Computed values

When mercury on the silicon site in 4H-SiC (hexagonal Si site, spin moment 1 μB in charge state -1 and 0 μB in charge state -2) is calculated with DFT-r2SCAN (remark: such barriers missed their lab check, and real ones can be far lower), the classical electron capture barrier at charge -1 from the configuration coordinate diagram is 0.93 eV, the Marcus electron-capture barrier, q = -1 is 1.17 eV and the nonradiative hole capture barrier in the Marcus approximation, charge state -2 before capture is 1.08 eV. When Zn on Ga's site next to a vacancy of O in InGaZnO4 (space group P2/m) (with its cations ordered, on the O site with 2 Ga + 2 Zn neighbours at a mean 1.99 Å, net spin 1 μB at charge 0 and 0 μB at charge -1) is calculated with DD-r2SCAN (remark: one charge is never the lowest (negative U); such barriers missed their lab check, and real ones can be far lower), the classical electron capture barrier at charge 0 from the configuration coordinate diagram is 0.08 eV, the Marcus electron-capture barrier, q = 0 is 0.08 eV, the ΔE<sub>b</sub> for hole capture, q = -1 (classical, from potential energy curves along the configuration coordinate) is 1.28 eV and the nonradiative hole capture barrier in the Marcus approximation, charge state -1 before capture is 1.30 eV.